DFT results

compound  space group  system  theory  remark  ionization potential (IP) [eV]
Li2ZnSiS4  I-4  (100) surface, 11.1 Å film  DFT-PBEsol  -  6.36
Cl6Cs2HgPd  I4/mmm  (100) surface plane, 3.7 Å film  HSE03  -  6.50
CGeSi2  Fmm2  (100) surface plane, 5.2 Å film  DFT-PBEsol  -  4.89
MgS2SeZn2  Imm2  (010) surface plane, 11.8 Å film  r2SCAN+D3(BJ)-ATM  -  6.21
GaVO4 (gallium vanadate)  C2/m  (001) surface plane, 6.2 Å film  r2SCAN+D3(BJ)-ATM  -  7.25
Al2GaIn2Sb5  I-4m2  (100) surface plane, 8.9 Å film  PBEsol+D3  -  4.55
LiORb  Pnma  (110) surface plane, 9.2 Å film  N12-SX  -  2.65
Cs2BaCd2O4  C2/m  (010) surface, 7.9 Å film  DFT-PBEsol  -  3.66
BaBi2O6  P-31m  (10-11) surface plane, 7.4 Å film  r2SCAN+rVV10  -  6.69
Pt4S3Se5  Cm  nanosheet, 2 layers  rVV10  doubtful  5.00
CsKNa2Te2  P-3m1  (10-10) surface plane, 13.9 Å film  AM05  -  3.65
F8NiY2  C2/m  (110) surface plane, 11.0 Å film  r2SCAN+rVV10  -  5.42
GaO  Immm  (100) surface, 9.8 Å film  DFT-PBEsol  -  4.83
Rb2NiSb2  -  (100) film, about 7 Å thick (on the ordered crystal's own axes), with As for the outermost Sb  DFT-PBEsol  -  1.91
GeSiSn2  I-42d  (110) surface plane, 6.4 Å film, hydrogen-capped  DFT-PBEsol  -  4.64
BaMg2Bi2  I4/mmm  (101) surface, 13.2 Å film  AM05  -  4.02
Cl6In2Zr  C2/m  (001) surface plane, 5.7 Å film  DFT-HSE06  -  7.13
CuO8P2Zn2  P-1  (001) surface plane, 12.3 Å film  BEEF-vdW  -  7.50
Ba5Bi2O2  C2/m  (010) surface plane, 8.3 Å film  PBEsol+D3  -  1.62
IrKS2  R3m  (11-20) surface plane, 12.9 Å film  DFT-PBEsol  -  3.39
LaOBr  -  (101) film, about 14 Å thick, with Sb for the outermost La  DFT-PBEsol  -  5.80
AgP3O8  C2/m  (110) surface, 4.1 Å film  r2SCAN+D3(BJ)-ATM  -  7.07
CaRbSb  -  (100) surface slab, about 11 Å thick, with Mg for the outermost Ca  DFT-r2SCAN  -  3.79
InAl2B2As5  Cm  (010) surface, 3.8 Å film  HISS  -  6.06
RbLiSe  P4/nmm  (100) surface, 6.8 Å film  SCAN  -  4.17
alpha-magnesium sesquicarbide  -  (100) surface plane, 10.5 Å film  DFT-r2SCAN  -  4.83
RbCaCl3  P4/mbm  (101) surface, 4.4 Å film  HSE12  -  8.10
CsLa2O4Rb  P-6m2  (11-20) surface plane, 9.3 Å film  DFT-r2SCAN  -  2.70
SrGaSiH  P3m1  (11-20) surface, 8.3 Å film  DFT-r2SCAN  -  4.02
Ag2Cl6Zr  R-3  (10-11) surface plane, 10.9 Å film  DFT-HSE06  -  7.78
GeInO3  P-31m  (10-10) surface plane, 4.6 Å film  DFT-r2SCAN  -  5.63
In2Se5  I4/m  (100) surface plane, 10.9 Å film  DFT-HSE06  -  6.56